Nb3HfC2N2 (P3m1) | PBEsol | volume 11.5 Å³ per atom
MoTiTa2Si4 (Pmm2) | r²SCAN+SOC | volume 15.3 Å³ per atom
In2AuSrGe (I4mm) | r2SCAN | volume 24.6 Å³ per atom
Pb4Se3Te (Cmmm) | HSE06 | volume 30.7 Å³ per atom